Simulation summary

RuAl (Pm-3m), free-standing 1.47 nm diameter [100] nanowire, 38 atoms per repeat, as Al19Ru19, in a competing spin state with moments of up to 0.83 μB that sum to 4.1 μB by RPBE on rescaled r2SCAN geometries (remark: functionals differ widely on its moments) → energy per 38-atom cell relative to the spin state with moments of up to 0.3 μB summing to 1.57 μB 0.006 eV